Computed values

NiAl3 in Pnma, Pb substituting for Al (3-fold site), 1 in 24; PET-MAD-S 1.6 (machine-learned potential); energy of substitution: 2.10 eV
LaPtAs in P63/mmc, P substituting for As, 1 in 12; hybrid DFT (HSE06); energy of substitution: -0.17 eV
Mg6ZnAl in #12, Ga substitutional on Zn, substitution level 1/4; optB88-vdW (remark: doubtful: it includes the strain energy of another functional's geometry); energy of substitution: -0.15 eV
SrAg2SnS3Se in #1, In substitutional on Sn, substitution level 1/4; DFT (PBEsol); energy of substitution: -0.40 eV
Hf5Si3 in P63/mcm, Rh substituting for Hf (15-fold site), 1 in 20; r²SCAN+SOC (remark: doubtful: it includes the strain energy of another functional's geometry); energy of substitution: 1.19 eV
Nb3Ni5Sb5 in #1, Ti substitutional on Nb (site 1 of 2), substitution level 1/6; DFT (LDA) (remark: doubtful: it includes the strain energy of another functional's geometry); energy of substitution: -0.45 eV
Ti4Nb4Si5Ge3 in #6, Sb substitutional on Si (site 3 of 5), substitution level 1/10; DFT (r2SCAN); energy of substitution: 1.23 eV
ZrPt5As in P4/mmm, Ga substituting for As, 1 in 4; DFT (r2SCAN); energy of substitution: -1.42 eV
NbB2 (niobium diboride) in #164, Ge substitutional on Nb, substitution level 1/18; DFT (r2SCAN); energy of substitution: 5.55 eV
VWCr2 in #123, Zr substitutional on W, substitution level 1/8; hybrid DFT (HSE06); energy of substitution: 1.68 eV
Ca2MgAu3Al4 in #21, In substitutional on Al (site 1 of 3), substitution level 1/12; PET-OMAD-S (machine-learned potential); energy of substitution: 0.57 eV
α-cristobalite silica in #92, Ir substitutional on Si, substitution level 1/8; DFT (r2SCAN); energy of substitution: 9.07 eV
SrBiNO5 in #1, Sn substitutional on Bi, substitution level 1/4; hybrid DFT (HSE06); energy of substitution: 0.30 eV
Au2BrI in #67, Co substitutional on Au (6-fold site), substitution level 1/16; SevenNet-l3i5+D3(BJ) (machine-learned potential); energy of substitution: 0.69 eV
NiAs-type aluminum arsenide in #194, Hf substitutional on Al, substitution level 1/18; DFT (PBEsol); energy of substitution: -1.18 eV
Si7C4Ge3 in P1, N substituting for C (site 1 of 4), 1 in 8; hybrid DFT (HSE06) (remark: doubtful: the cell isn't fully relaxed); energy of substitution: -0.15 eV